{"compound": "OH-terminated a-InGaZnO4, reconstructed, then dosed with HCl at 6.9 nm⁻²", "system": "recoil ejection of ZnCl2 from the surface, center-of-mass impulse on ZnCl2 along the outward normal, with its Zn atom 2.13 Å below the highest atom and 2 Zn-Cl bonds to the substrate, cell area 1.16 nm², T = 0 K", "method": "DFT (r2SCAN)", "remark": "not checked against measurements; a learned potential made the glass", "energy cost of removing a neutral ZnCl2 group with both fragment and surface held rigid [eV]": 3.17}
{"compound": "hydroxylated monoclinic HfO2(001), with 7.6 bridging OH per nm², then modified (OH replaced by F: 0.9 per nm²)", "system": "recoil ejection of HfF from the surface, HfF incl. shared ligands, outward surface-normal kick, 5 Hf-O, 1 F-Hf surface bonds, Hf 1.75 Å below the top atom, 1.06 nm² cell, 0 K", "method": "HSE06 on r²SCAN geometries", "remark": "not checked against measurements", "energy cost of removing a neutral HfF group with both fragment and surface held rigid [eV]": 20.52}
{"compound": "Si(110) with one Si-H bond per outermost atom, of which 4.8 per nm² are converted to Si-F", "system": "recoil ejection of SiF from the surface, COM kick to SiF along the outward normal, 3 Si-Si bonds to slab, group's Si at depth 1.29 Å from topmost atom, A_cell = 1.25 nm², T = 0 K", "method": "RPBE on r²SCAN geometries", "remark": "the same calculation in r2SCAN missed its lab check on differences between elements' cohesive energies", "energy cost of removing a neutral SiF group with both fragment and surface held rigid [eV]": 5.76}
{"compound": "α-Al2O3(0001) originally bare, then O → 2 Cl substitution at 2.9 per nm²", "system": "recoil ejection of AlCl from the surface, kick along the outward normal to the group fragment of 1 Al and 1 Cl as a whole with ligands that it shared with its neighbours, which has 3 Al-O and 1 Cl-Al bonds to the surface and whose Al lies 2.31 Å below the highest atom, 1.37 nm² cell at 0 K", "method": "PBEsol on r²SCAN geometries", "remark": "not checked against measurements", "frozen-atom removal energy (to take neutral fragment of 1 Al and 1 Cl far away with every atom frozen) [eV]": 11.80}
{"compound": "Si0.5Ge0.5(100)-2×1 passivated with one chlorine atom per dimer atom", "system": "recoil ejection of SiCl from the surface, kick 25° from the outward normal at a random open azimuth to the group SiCl as a whole, which has 3 Si-Ge bonds to the surface and whose Si lies 2.03 Å below the highest atom, 1.22 nm² cell at 0 K", "method": "r²SCAN+rVV10 on r²SCAN geometries", "remark": "not checked against measurements", "energy cost of removing a neutral SiCl group with both fragment and surface held rigid [eV]": 5.88}
{"compound": "initially adsorbate-free Mo(100) slab with N added at an areal density of 1.3 nm⁻²", "system": "recoil ejection of MoN from the surface, kick along the outward normal to the group MoN as a whole with ligands that it shared with its neighbours, which has 9 Mo-Mo and 4 N-Mo bonds to the surface and whose Mo lies 0.60 Å below the highest atom, 0.79 nm² cell at 0 K", "method": "RPBE on r²SCAN geometries", "remark": "the same calculation in r2SCAN missed its lab check on differences between elements' cohesive energies", "energy cost of removing a neutral MoN group with both fragment and surface held rigid [eV]": 10.11}
{"compound": "initially bare TiN(100), with N replaced by 2 O at 11.2 per nm²", "system": "recoil ejection of TiO from the surface, collective kick of the TiO unit (shared ligands in) along the surface normal, outward, 4 Ti–O and 2 O–Ti bonds to the surface, Ti at −0.44 Å relative to the highest atom, 0.71 nm² cell, 0 K", "method": "RPBE on r²SCAN geometries", "remark": "not checked against measurements", "energy cost of removing a neutral TiO group with both fragment and surface held rigid [eV]": 9.40}
{"compound": "siloxane-reconstructed bare α-quartz SiO2(0001) after addition of HCl at 0.7 nm⁻²", "system": "recoil ejection of Cl from the surface, primary knock-on atom Cl in the topmost position, 1 Cl–Si bond to the slab, directed along the normal toward vacuum, 1.44 nm² cell, 0 K", "method": "DFT (r2SCAN)", "remark": "not checked against measurements", "unrelaxed removal energy of neutral Cl (all atoms fixed) [eV]": 5.01}
{"compound": "initially bare Cu(110), then modified (added Br: 1.4 per nm²)", "system": "recoil ejection of Br from the surface, kick along the outward normal to the Br atom, which has 2 Br-Cu bonds to the surface and is outermost, 0.72 nm² cell at 0 K", "method": "RPBE on r²SCAN geometries", "remark": "the same calculation in r2SCAN missed its lab check on differences between elements' cohesive energies", "unrelaxed removal energy of neutral Br (all atoms fixed) [eV]": 2.84}
{"compound": "(10-10) face of AlN with no adsorbed species", "system": "recoil ejection of Al from the surface, velocity given to the Al atom at 50° from the outward normal, random unshadowed azimuth, Al-N bonds to the surface: 3, 0.21 Å beneath the highest atom, 0.93 nm² cell, T = 0 K", "method": "DFT (r2SCAN)", "remark": "not checked against measurements", "unrelaxed removal energy of neutral Al (all atoms fixed) [eV]": 11.73}
{"compound": "initially adsorbate-free Ru(0001) slab with O added at an areal density of 11.9 nm⁻²", "system": "recoil ejection of O from the surface, outermost surface O, 3-fold coordinated to Ru, kicked straight out along the normal, lateral cell area 0.76 nm², 0 K", "method": "PBEsol on r²SCAN geometries", "remark": "the same calculation in r2SCAN missed its lab check on differences between elements' cohesive energies", "unrelaxed removal energy of neutral O (all atoms fixed) [eV]": 5.79}
{"compound": "single-layer MoS2 in which S has been replaced by O at a density of 8.6 per square nanometre", "system": "recoil ejection of MoO from the surface, Mo at z_top − 1.63 Å (z_top = highest atom), MoO kicked as one unit along the outward normal with its shared ligands, bonded to the surface via 3 Mo-S, 2 Mo-O and 2 O-Mo, A = 1.40 nm², T = 0 K", "method": "PBEsol on r²SCAN geometries", "remark": "not checked against measurements", "energy cost of removing a neutral MoO group with both fragment and surface held rigid [eV]": 15.59}
{"compound": "initially adsorbate-free Al(111) slab with F added at an areal density of 7.3 nm⁻²", "system": "recoil ejection of F from the surface, primary knock-on atom F in the topmost position, 1 F–Al bond to the slab, directed along the normal toward vacuum, 0.83 nm² cell, 0 K", "method": "RPBE on r²SCAN geometries", "remark": "the same calculation in r2SCAN missed its lab check on differences between elements' cohesive energies", "unrelaxed removal energy of neutral F (all atoms fixed) [eV]": 6.73}
{"compound": "p(2×2)-reconstructed Ge(100) slab (initially adsorbate-free, tilted dimers) with Br added at a surface density of 1.6 nm⁻²", "system": "recoil ejection of GeBr from the surface, COM kick to GeBr along the outward normal, 3 Ge-Ge bonds to slab, group's Ge at depth 2.18 Å from topmost atom, A_cell = 1.28 nm², T = 0 K", "method": "HSE06 on r²SCAN geometries", "remark": "the same calculation in r2SCAN missed its lab check on differences between elements' cohesive energies", "energy cost of removing a neutral GeBr group with both fragment and surface held rigid [eV]": 4.77}
{"compound": "clean (0001) surface of cobalt", "system": "recoil ejection of Co from the surface, Co recoil launched 50° from the outward surface normal at a random unobstructed azimuth, the Co being outermost with 9 Co-Co bonds to the surface, 0.63 nm² simulation cell, 0 K", "method": "r²SCAN+rVV10 on r²SCAN geometries", "remark": "the same calculation in r2SCAN missed its lab check on differences between elements' cohesive energies", "unrelaxed removal energy of neutral Co (all atoms fixed) [eV]": 6.25}
{"compound": "initially bare cubic TaN(100), then modified (added O: 5.2 per nm²)", "system": "recoil ejection of N from the surface, PKA: N with 3 N–Ta bonds to the surface, depth from topmost atom: 0.81 Å, direction: outward normal, cell: 0.77 nm², temperature: 0 K", "method": "RPBE on r²SCAN geometries", "remark": "not checked against measurements", "unrelaxed removal energy of neutral N (all atoms fixed) [eV]": 7.74}